DFT results

According to LAK on r2SCAN geometries, a Zn atom (bonded to 4 O; 3.41 Å from the defect) at an O vacancy (charge 0; the missing O was bonded to 2 In and 2 Zn; nearest metals In at 1.4 Å, Zn at 2.1 Å, In at 2.7 Å, Zn at 3.2 Å and Zn at 3.3 Å) in amorphous In-Zn oxide (In:Zn = 1:3) (remark: such values missed their lab check; a learned potential made the glass; includes a lasting rearrangement of the glass) has a quadrupole coupling C_Q of ⁶⁷Zn of -10.0 MHz.